crystal, symmetry, case, functional, remark, quadrupole coupling eQVzz/h of ⁶⁹Ga [MHz], net spin on the atom (in its Voronoi cell) [electrons]
monoclinic InGaZnO4, No. 10, "nearest-neighbor Si_Ga–O_i pair, Ga and Zn ordered in rows, charge 0, spin 1/2, about C1 symmetry, nucleus: Ga with 5 O at 1.83 to 2.16 Å, 3.46 Å from the atom with the most spin", DD-PBE0 on HSE06 geometries, this charge is never the stable one, -28.1, -0.001